Simulation summary

UAsP (space group P4/nmm) by r2SCAN → nearest neighbours (As–As) 2.76 Å, nearest neighbours (U–P) 2.81 Å
KV₄O₈ (potassium vanadium oxide) (space group C2/m) by r2SCAN+U → nearest neighbours (V–O) 1.83 Å, nearest neighbours (K–O) 2.91 Å
hexagonal NiSrO₃ by r2SCAN → nearest neighbours (Ni–O) 1.86 Å, nearest neighbours (Sr–O) 2.69 Å
CuTeSeCl (space group P2₁/c) by r2SCAN+rVV10 → nearest neighbours (Cu–Cl) 2.31 Å, nearest neighbours (Cu–Se) 2.39 Å, nearest neighbours (Cu–Te) 2.50 Å
Mg₂GeSe₄ (space group I-42m) by r2SCAN+rVV10 → nearest neighbours (Ge–Se) 2.37 Å, nearest neighbours (Mg–Se) 2.61 Å
cubic Zr₂C (space group Fd-3m) by r2SCAN → nearest neighbours (Zr–C) 2.29 Å
Zn₂SnO₄ (zinc tin oxide) (space group P4₁22) by r2SCAN → nearest neighbours (Zn–O) 1.97 Å, nearest neighbours (Sn–O) 2.03 Å
monoclinic GeAs by r2SCAN+rVV10 → nearest neighbours (Ge–As) 2.44 Å, nearest neighbours (Ge–Ge) 2.45 Å
TaO₂At (space group Cmcm) by r2SCAN+rVV10 → nearest neighbours (Ta–O) 1.93 Å, nearest neighbours (Ta–At) 3.04 Å
A-site-ordered perovskite Co₂LaBaO₆ (space group P4/mmm) by r2SCAN+U → nearest neighbours (Co–O) 1.91 Å, nearest neighbours (La–O) 2.65 Å, nearest neighbours (Ba–O) 2.80 Å
Pr₃AsS₅Cl₂ (space group Cc) by r2SCAN → nearest neighbours (As–S) 2.27 Å, nearest neighbours (Pr–S) 2.81 Å, nearest neighbours (Pr–Cl) 2.88 Å
La-Cu-Ga compound LaCuGa₃ (space group I4mm) by r2SCAN → nearest neighbours (Cu–Ga) 2.42 Å, nearest neighbours (La–Ga) 3.18 Å
FeRe2O8 (space group C2/m) by r2SCAN+U+rVV10 → nearest neighbours (Re–O) 1.71 Å, nearest neighbours (Fe–O) 2.05 Å
Cu₂ZnO₄ (copper zinc oxide) (space group Fd-3m) by r2SCAN → nearest neighbours (Zn–O) 1.95 Å, nearest neighbours (Cu–O) 1.98 Å
Zr-Pt-Bi compound ZrPtBi (space group I4/mmm) by r2SCAN+rVV10 → nearest neighbours (Zr–Pt) 2.78 Å, nearest neighbours (Zr–Bi) 3.21 Å
Ni5AlSe2 (space group I4/mmm) by r2SCAN+rVV10 → nearest neighbours (Ni–Se) 2.31 Å, nearest neighbours (Ni–Al) 2.49 Å, nearest neighbours (Ni–Ni) 2.49 Å
SnP₃ (tin phosphide) (space group R-3m) by r2SCAN → nearest neighbours (P–P) 2.22 Å, nearest neighbours (Sn–P) 2.68 Å
CaAs2O6 (space group P-31m) by r2SCAN → nearest neighbours (As–O) 1.84 Å, nearest neighbours (Ca–O) 2.37 Å
ZnCdGe₂As₄ (space group I-4) by r2SCAN → nearest neighbours (Ge–As) 2.44 Å, nearest neighbours (Zn–As) 2.48 Å, nearest neighbours (Cd–As) 2.61 Å
CaAl2Si2-type Mg₂BaAs₂ by r2SCAN+rVV10 → nearest neighbours (Mg–As) 2.70 Å, nearest neighbours (Ba–As) 3.34 Å
MgCd₃Te₄ (magnesium cadmium telluride) (space group P-43m) by r2SCAN+rVV10 → nearest neighbours (Mg–Te) 2.78 Å, nearest neighbours (Cd–Te) 2.82 Å
NaUBr₄ (sodium uranium bromide) (space group C2/m) by r2SCAN+rVV10 → nearest neighbours (U–Br) 2.86 Å, nearest neighbours (Na–Br) 2.95 Å
Ba₄Zr₃O₁₀ (barium zirconium oxide) (space group I4/mmm) by r2SCAN → nearest neighbours (Zr–O) 2.09 Å, nearest neighbours (Ba–O) 2.64 Å
CaPbBr4 (space group C2/m) by r2SCAN+rVV10 → nearest neighbours (Ca–Br) 2.89 Å, nearest neighbours (Pb–Br) 3.02 Å
MoSi₂O₆ (space group C2/c) by r2SCAN+U → nearest neighbours (Si–O) 1.60 Å, nearest neighbours (Mo–O) 1.95 Å
C₄H₁₀N₄Na₂O₇ (space group P-1) by r2SCAN+rVV10 → nearest neighbours (O–H) 0.98 Å, nearest neighbours (C–H) 1.09 Å, nearest neighbours (C–O) 1.21 Å, nearest neighbours (O–N) 1.27 Å, nearest neighbours (C–N) 1.47 Å, nearest neighbours (Na–O) 2.33 Å
CsPbPuS₃ (cesium lead plutonium sulfide) (space group P2₁/m) by r2SCAN+rVV10 → nearest neighbours (Pb–S) 2.70 Å, nearest neighbours (Pu–S) 2.79 Å, nearest neighbours (Cs–S) 3.34 Å
Sr₃Al₂As₄ (strontium aluminum arsenide) (space group C2/c) by r2SCAN+rVV10 → nearest neighbours (Al–As) 2.46 Å, nearest neighbours (Sr–As) 3.06 Å
ZnCN2 (space group I-42d) by r2SCAN → nearest neighbours (C–N) 1.22 Å, nearest neighbours (Zn–N) 1.98 Å
MgAl₂S₄ (magnesium aluminum sulfide) (space group Pnma) by r2SCAN → nearest neighbours (Al–S) 2.23 Å, nearest neighbours (Mg–S) 2.58 Å
wurtz-stannite MgCu₂SiSe₄ by r2SCAN → nearest neighbours (Si–Se) 2.29 Å, nearest neighbours (Cu–Se) 2.40 Å, nearest neighbours (Mg–Se) 2.56 Å
Ti4Ta2C5 (space group C2/m) by r2SCAN → nearest neighbours (Ta–C) 2.06 Å, nearest neighbours (Ti–C) 2.08 Å